We ran r2SCAN meta-GGA on Sc3Rh2Pt [P4/mmm] and found that its nearest neighbours (Sc–Rh) is 2.79 Å and its nearest neighbours (Sc–Pt) is 2.82 Å.

When MnWO3Cl2 [Cmcm] is calculated with r2SCAN+U, the nearest neighbours (W–O) is 1.73 Å, the nearest neighbours (Mn–O) is 2.10 Å and the nearest neighbours (Mn–Cl) is 2.54 Å.